SevenNet-0+D3(BJ) (machine-learned potential) predicts that YSc₄AlN₆ [Cm] has a mean atomic volume of 11.3 Å³ per atom.
PET-OMat-S (machine-learned potential) predicts that WReO₆ [Fm3̄m] has a mean atomic volume of 14.0 Å³ per atom.
DFT-PBE gives Sc₄InB₂N₇ [Cm] (-0.5% (001) biaxial strain) a mean atomic volume of 11.8 Å³ per atom.
PBE+D3(BJ) gives Bi₃TeSe₂ [P3̄m1] (-3% (0001) biaxial strain) a mean atomic volume of 29.7 Å³ per atom.
CHGNet 0.3.0 (machine-learned potential) predicts that InGa₂N₃ [I4̄m2] has a mean atomic volume of 13.0 Å³ per atom.
DFT-PBEsol predicts that Sr₂CdTeO₆ [C2/m] has a mean atomic volume of 13.8 Å³ per atom.
PET-OMat-S (machine-learned potential) predicts that Rb₂AgMnF₆ [Fm3̄m] (uniaxial [111] strain of +1.6%) has a mean atomic volume of 16.9 Å³ per atom.
Tersoff (force field) predicts that ordered Ge₀.₂₅Si₀.₇₅ [C2] (-4.5% (001) biaxial strain) has a mean atomic volume of 20.7 Å³ per atom.